Simulation summary

monoclinic P1 Pd3 Pt1 [C2/m, no. 12], Ag dopant on a Pt site, 1 in every 6 substituted by r2SCAN -> electronic DOS in a window of about ±0.4 eV centered on the Fermi energy 0.406 states/eV per atom
orthorhombic Al1 Ni2 Pt3 [Cmmm, no. 65], (010) slab, 17.4-Å-thick slab by HSE06 (remark: doubtful: it includes the strain energy of another functional's geometry) -> specific surface energy 1.8 J m-2